Simulation summary

r2SCAN predicts that MoO₆TaV₂ [R3] (remark: doubtful: the cell and its end members may not have kept one structure) has an enthalpy of mixing ΔH_mix from the R3 end members V₃MoO₆ and Ta₃MoO₆ of 8.462 meV/atom.